Simulation summary

We ran HSE06+D3(BJ) on ordered HfS$_2$Br$_{1.5}$Cl$_{0.5}$ (P1) and found that its calculated bandgap energy is 2.52 eV.

We ran DFT-LDA on CaNbNO2 (P4mm) and found that its average electron effective mass is 0.58 m₀.

When CuNiTe (F-43m) is calculated with DFT-LDA, the E$_f$ is -0.11 eV per atom.

We ran SOGGA on Mg2Zn2S3Se (P3m1) (+1% uniaxial strain along [11-20]) and found that its orientationally averaged electronic relative permittivity ε$_r$,∞ is 5.334 and its static refractive index n(0) averaged over directions is 2.310.

When YBa$_2$AsO$_6$ (Fm-3m) (at the lattice parameters of Ba$_2$ScAsO$_6$) is calculated with AM05, the calculated bandgap energy is 3.88 eV.

We ran r²SCAN on Ag$_2$Mg$_2$Ca (I4/mmm) and found that its average volume per atom is 23.3 Å³/atom.

When gallium tantalate (Cmmm) (uniaxial [100] strain of +3%, laterally clamped) is calculated with DD-r²SCANH, the calculated E$_g$^dir is 3.993 eV.

When Ba2AuAlO4 (P4/mmm) is calculated with LAK (remark: doubtful: it includes the strain energy of another functional's geometry), the E$_f$ is -2.57 eV per atom.

We ran r²SCAN on Zn3GaO4 (I-42m) and found that its E$_f$ is -1.56 eV per atom.

We ran GGA-PBEsol on ordered Zn$_{0.5}$Cd$_{0.25}$Hg$_{0.25}$S$_{0.75}$Se$_{0.25}$ (Pm) (+2.4% biaxial strain parallel to (001)) (remark: without LO-TO splitting) and found that its highest-frequency Γ mode without LO–TO splitting is 301 1/cm.

We ran AM05 on ordered ScNbSn$_{0.75}$Ge$_{0.25}$ (I4mm) (remark: doubtful: it includes the strain energy of another functional's geometry) and found that its E$_f$ is -0.50 eV per atom.

When ordered WVSi$_{1.5}$Ge$_{0.5}$ (Pm) is calculated with GGA-PBEsol, the average volume per atom is 14.1 Å³/atom.

We ran GGA-PBEsol on Hf$_2$LaBaO$_6$ (P4/mmm) (remark: without LO-TO splitting) and found that its highest-frequency Γ mode without LO–TO splitting is 736 1/cm.

We ran PET-OMAD-S (machine-learned potential) on HfZrPtTe5S (Cm) (remark: doubtful: it includes the strain energy of another functional's geometry) and found that its mixing enthalpy with respect to Cm HfZrPtS$_6$ and Cm HfZrPtTe$_6$ is 26.59 meV atom⁻¹.

When monoclinic AgSeO3 (P21/m, #11) is calculated with WC, the calculated bandgap energy is 0.73 eV.

When ordered Sr$_{0.25}$Ca$_{0.75}$Ag$_2$ (Cm) is calculated with SevenNet-l3i5 (machine-learned potential), the v$_t$ (polycrystal) is 1.492 km/s and the θ$_D$^el is 172.1 K.